Computed values

Crystal & System & Functional & Remark & ω$_{harm}$ [cm^-1] \\
\hline
amorphous SiO2 with 4.1 OH per nm² & band of the rock of CH3 bonded to N (mixed with the antisymmetric deformation of CH3 bonded to N; Si-N stretch of N bonded to two C and Si; the highest in wavenumber of 4 such; one mode per cell) at the reacting site after the step O-H* + SiMe2(NMe2)2 → O-SiMe(NMe2)2* + CH4, 1.5 nm² cell & rev-vdW-DF2 & such values missed their lab check in r2SCAN+rVV10; one small patch, and a learned potential made the glass; the product may have lower forms & 1286 \\